{"formula": "In₃PAsSb", "sg": "P4̄m2", "xc": "r²SCAN", "unit-cell parameter a [Å]": 4.379, "c [Å]": 18.54}
{"formula": "Ga₄Al₄P₇As", "sg": "P1", "xc": "r²SCAN", "unit-cell parameter a [Å]": 3.876, "lattice parameter b [Å]": 7.460, "c [Å]": 12.07}
{"formula": "Ru₂CoNiAl₄", "sg": "P4/mmm", "xc": "r²SCAN", "unit-cell parameter a [Å]": 4.122, "c [Å]": 5.831}
{"formula": "2H-SiC", "case": "point defect Zn_Si, sublattice concentration 1/18", "xc": "r²SCAN", "unit-cell parameter a [Å]": 3.080, "c [Å]": 5.091, "average distance from the dopant site to its 4 nearest neighbors [Å]": 2.044, "atomic volume change ΔΩ/Ω0 [%]": 1.255}
{"formula": "Rh₃Ni₂", "sg": "I4/mmm", "case": "point defect Ag_Rh (next to 4 Ni and 8 Rh), sublattice concentration 1/15", "xc": "r²SCAN", "unit-cell parameter a [Å]": 2.663, "c [Å]": 17.77, "average distance from the dopant site to its 12 nearest neighbors [Å]": 2.688, "atomic volume change ΔΩ/Ω0 [%]": 0.960}
{"formula": "GaAl₄P₂As₃", "sg": "R3m", "xc": "HSE", "unit-cell parameter a [Å]": 3.958, "c [Å]": 48.49, "density [g/cm3]": 3.516, "nearest-neighbor distance averaged over all atoms [Å]": 2.409, "closest atom–atom distance [Å]": 2.373}
{"formula": "Ti₂MnPt₂PdAl₂", "sg": "P4̄m2", "xc": "GGA-PBEsol", "unit-cell parameter a [Å]": 4.094, "c [Å]": 6.732}
{"formula": "Pd₁₃In₃", "sg": "Amm2", "case": "point defect Zn_In (next to 1 In and 11 Pd), sublattice concentration 1/6", "xc": "r²SCAN", "unit-cell parameter a [Å]": 8.114, "lattice parameter b [Å]": 7.577, "c [Å]": 8.102, "average distance from the dopant site to its 12 nearest neighbors [Å]": 2.778, "atomic volume change ΔΩ/Ω0 [%]": -1.155}
{"formula": "SrZn₂Al₅", "sg": "Immm", "case": "point defect Tl_Al (7-fold site), sublattice concentration 1/20", "xc": "r²SCAN", "unit-cell parameter a [Å]": 4.228, "lattice parameter b [Å]": 7.314, "c [Å]": 10.08, "average distance from the dopant site to its 7 nearest neighbors [Å]": 2.884, "atomic volume change ΔΩ/Ω0 [%]": 1.831}
{"formula": "In8As3Sb5", "sg": "P-1", "case": "Te substituting for Sb (site 3 of 3), 10% Te", "xc": "GGA-PBEsol", "unit-cell parameter a [Å]": 4.125, "lattice parameter b [Å]": 9.322, "c [Å]": 11.15, "average distance from the dopant site to its 6 nearest neighbors [Å]": 3.045, "atomic volume change ΔΩ/Ω0 [%]": 0.323}
{"formula": "gittinsite (CaZrSi₂O₇)", "case": "point defect B_Si, sublattice concentration 1/6", "xc": "HSE", "unit-cell parameter a [Å]": 6.782, "lattice parameter b [Å]": 8.674, "c [Å]": 4.652, "average distance from the dopant site to its 4 nearest neighbors [Å]": 1.484, "atomic volume change ΔΩ/Ω0 [%]": -1.745}
{"formula": "Os2B3", "sg": "P63/mmc", "case": "Mo substituting for Os, 1 in 16", "xc": "r²SCAN", "unit-cell parameter a [Å]": 2.920, "c [Å]": 12.96, "average distance from the dopant site to its 7 nearest neighbors [Å]": 2.212, "atomic volume change ΔΩ/Ω0 [%]": 0.023}
{"formula": "KFeFCl2", "sg": "P4/mmm", "case": "Br substituting for F, 1 in 6", "xc": "r²SCAN", "unit-cell parameter a [Å]": 5.040, "c [Å]": 4.129, "average distance from the dopant site to its 2 nearest neighbors [Å]": 2.444, "atomic volume change ΔΩ/Ω0 [%]": 4.466}
{"formula": "Ba₂Cd", "sg": "I4/mmm", "case": "point defect Sn_Cd, sublattice concentration 1/9", "xc": "r²SCAN", "unit-cell parameter a [Å]": 4.294, "c [Å]": 15.47, "average distance from the dopant site to its 8 nearest neighbors [Å]": 3.585, "atomic volume change ΔΩ/Ω0 [%]": 0.414}
{"formula": "Cd₃ZnSe₄", "sg": "Pm", "case": "point defect Sb_Cd (site 1 of 3), sublattice concentration 1/12", "xc": "r²SCAN", "unit-cell parameter a [Å]": 7.065, "lattice parameter b [Å]": 4.207, "c [Å]": 7.377, "average distance from the dopant site to its 4 nearest neighbors [Å]": 2.825, "atomic volume change ΔΩ/Ω0 [%]": 0.676}
{"formula": "AlB2-type MgB₂", "sg": "P6/mmm", "measured": "a = 3.086, c = 3.521 Å (polycrystal, 298 K, sintered 1100 C 1 h, XRD Rietveld refinement)", "xc": "r²SCAN", "unit-cell parameter a [Å]": 3.071, "c [Å]": 3.505}